Formula, Space group, Case, Theory, Remark, Highest zone-center phonon [cm⁻¹]
ordered Sn₀.₅Ge₀.₅Se₂, #65, -, HSE06 hybrid DFT, without LO-TO splitting, 253
HfSe₂SnTe₂, #12, -1% (100) biaxial strain, rVV10, without LO-TO splitting, 184